[r2SCAN+rVV10] Bi3Sr in No. 221: ε_1 at 633 nm = -22, imaginary permittivity ε″ at 633 nm = 18
[r2SCAN+rVV10] NbK3Se4 in No. 62: average electron effective mass = 2.30 m_e
[r2SCAN+rVV10] CsNaPbCl6 in P312: number of 5p electrons per cesium atom in filled states = 6.0, Cs 5p-band center vs. VBM (occupied states) = -5.57 eV, number of 6s electrons per lead atom in filled states = 1.3, Pb 6s-band center vs. VBM (occupied states) = -7.40 eV, number of 6p electrons per lead atom in filled states = 1.6, number of 3p electrons per chlorine atom in filled states = 5.5
[r2SCAN+rVV10] KAm2Cl6 in P-31m: formation energy from the elements = -2.45 eV atom⁻¹
[DFT (r2SCAN)] Fe2WV in No. 123: density of states at the Fermi energy including spin-orbit interaction = 0.82 per eV per atom, atomization energy per atom with SOC = 5.26 eV atom⁻¹
[DFT (r2SCAN)] Ir2RhHf3 in No. 123: imaginary dielectric function ε_2 (interband only) at 0.5 eV = 50, imaginary dielectric function ε_2 (interband only) at 0.75 eV = 34, imaginary dielectric function ε_2 (interband only) at 1 eV = 21, imaginary dielectric function ε_2 (interband only) at 1.25 eV = 17, imaginary dielectric function ε_2 (interband only) at 1.5 eV = 17, imaginary dielectric function ε_2 (interband only) at 2 eV = 12
[DFT (r2SCAN)] Sc2Zr3Fe2 in C2/m: rigidity modulus = 36.2 GPa, elastic modulus (E) = 95.2 GPa, Poisson's ratio σ = 0.32, ρ = 5.68 g/cc, bulk modulus (K) = 86.0 GPa, universal anisotropic index = 0.30
[r2SCAN+rVV10] C14H18N2OS in No. 2: average electron effective mass = 5.70 m_e
[DFT (r2SCAN)] AgPd2Y2 in No. 127 (remark: metallic, and in good metals electrons carry most of the heat): bulk/shear modulus ratio = 3.15, longitudinal sound velocity v_L = 4.09 km/s, shear sound velocity = 1.93 km/s, average sound velocity = 2.17 km/s, Debye temperature = 233 K, theoretical minimum κ_L = 0.57 W/(m·K)
[r2SCAN+U] V2SiO5 in No. 70: compression modulus = 200 GPa
[r2SCAN+rVV10 shifted to the HSE06 gap] Cs3La3ZrSe8 in R-3m: computed optical absorption onset relative to E_g = 0.31 eV, direct optical absorption onset E_onset at 10 μm⁻¹ = 2.98 eV, optical absorption coefficient for vertical transitions at a wavelength of 589 nm = 0.00 per μm, theoretical maximum power conversion efficiency of a 0.5 μm thick solar cell from direct absorption = 8.7 %
[DFT (r2SCAN)] GaPtCa in No. 194: ε_1 at 633 nm = -10, imaginary permittivity ε″ at 633 nm = 13
[DFT (r2SCAN)] La3PdPt2Pb3 in P-62m: imaginary dielectric function ε_2 (interband only) at 3 eV = 14, imaginary dielectric function ε_2 (interband only) at 5 eV = 9.4
[DFT (r2SCAN)] WMo2 in Cmmm: mean atomic volume = 15.7 A^3/atom
[DFT (r2SCAN)] Al2Co6Y3 in No. 229: ρ = 6.33 g/cc
[r2SCAN+rVV10 shifted to the HSE06 gap] SiS2 in No. 14: long-wavelength refractive index = 2.12, ε_∞ = 4.51, n(589 nm) = 2.19, Δn(λ → ∞) = 0.101, Δn(589 nm) = 0.118, constringence = 24
[DFT (r2SCAN)] TaO3H in No. 1: energy separation between the two highest valence bands = 0.46 eV
[DFT (r2SCAN)] Fe2KAs2 in No. 139: principal component of the electric field gradient at the potassium site = -0.99 ×10²¹ V/m², EFG asymmetry parameter η at the K site = 0.04, magnitude of e²qQ/h at the K site = 1.44 MHz, K NQR frequency ν_NQR (highest line) = 0.722 MHz, principal component of the electric field gradient at the iron site = 5.88 ×10²¹ V/m², EFG asymmetry parameter η at the Fe site = 0.03
[DFT (r2SCAN)] Ag3FeSc4 in No. 123: nearest-neighbour bond length d(Sc–Fe) = 2.80 Å, nearest-neighbour bond length d(Sc–Ag) = 2.94 Å
[DFT (r2SCAN)] Ni2In-type MnFeGe in P63/mmc: Drude plasma frequency = 5.19 eV, r.m.s. Fermi speed = 5.35 ×10⁵ m/s, resistivity–mean free path product (ρλ) = 11.2 ×10⁻¹⁶ Ω m², smallest principal plasma frequency = 4.98 eV, maximum plasma frequency = 5.30 eV, ρλ product along the best axis = 10.6 ×10⁻¹⁶ Ω m²
[r2SCAN+U] NpK3Cl6 in No. 14: nearest-neighbour bond length d(Np–Cl) = 2.75 Å, nearest-neighbour bond length d(K–Cl) = 3.05 Å
[DFT (r2SCAN)] AgNiZr in No. 129: nearest-neighbour bond length d(Zr–Ni) = 2.56 Å, Ag–Ag nearest-neighbor distance = 2.82 Å
[DFT (r2SCAN)] PdRh5La8 in No. 82: density of electronic states at ε_F = 0.62 per eV per atom
[r2SCAN+rVV10] AgIrBa2N in No. 123: average Bader charge of Ba = 1.24 e, average Bader charge of Ir = -0.35 e, average Bader charge of Ag = -0.85 e, average Bader charge of N = -1.28 e